DFT results

Calculations on the reaction Si(nBu)(OH)3 → C4H11O3Si* + H* (by O-H scission; Si(nBu)(OH)3 = butyltrihydroxysilane) on clean (110) surface of tungsten (1.13 nm² surface unit cell) with r2SCAN+rVV10 (remark: this method missed its lab check on barriers) yield an energy of the transition state with respect to the separated reactants of -1.57 eV.

With HSE06-D3(BJ)//r2SCAN+rVV10, we obtain for the reaction O-[C3H9Si]* + MoCl5 → O-MoCl4* + [C3H9Si]Cl at a full inhibitor layer of (dimethylamino)trimethylsilane (bound by SiMe3(NMe2) + H* → SiC3H9* + C2H7N; 2.0 per nm²), less one molecule per cell, on β-Si3N4(0001) with 6.0 OH/nm² and 6.0 NH/nm² (1.50 nm² surface unit cell) (remark: not checked against measurements; an unconfirmed saddle; its electronic state is in doubt; the slab has a lower form) an energy of the transition state with respect to the separated reactants of 2.20 eV and a reaction barrier from the adsorbed state of 3.66 eV.